[r2SCAN+rVV10] BiGaSe3 [P21/m]: bulk modulus = 25 GPa